DFT results

ZrNi6Si6 in P6/mmm | DFT (r2SCAN) | computed band gap 0.0 eV
orthorhombic ordered Ta0.5Nb1.5CN in Pmm2, orthorhombic, +1.5% (001) biaxial strain | DFT-PBEsol | computed band gap 0.0 eV
monoclinic ordered Sn0.25Si0.75O2 in C2, monoclinic | PBEsol+U | computed band gap 3.5 eV
triclinic silver orthovanadate (Ag3VO4) in P-1, triclinic, +2% (001) biaxial strain | mBJ | computed band gap 1.9 eV
double perovskite Cs2AgInF6 in Fm-3m, -3% uniaxial strain along [001] | GLLB-SC | computed band gap 4.8 eV
rutile SnO2 in P42/mnm, -0.75% uniaxial strain along [100] | hybrid DFT (HSE06) | computed band gap 2.8 eV; vs experiment: unstrained SnO2 (tetragonal, P42/mnm): band gap = 3.54 eV (300 K)
In3GaTe4, sheet | HSE06@PBE | computed band gap 1.8 eV
orthorhombic CoFeNiPt in Pmmm, orthorhombic, +1.6% (010) biaxial strain | DFT-PBEsol | computed band gap 0.0 eV
trigonal Cl6PbSi in P312, trigonal, shear strain of +1.5% between the [11-20] and [0001] directions | HSE06@PBE | computed band gap 4.5 eV
4H-SiC in P63mc, +1.2% biaxial strain in the (0001) plane | GW (G₀W₀@PBE) | computed band gap 3.0 eV; vs experiment: unstrained SiC (4H, P63mc): band gap = 3.3 eV
AlAs in F-43m, on the lattice of AlP | TASK | computed band gap 2.2 eV; vs experiment: unstrained AlAs (F-43m): band gap = 2.16 eV (298 K)
BeBr2 in Ibam | PBE0@PBE | computed band gap 7.3 eV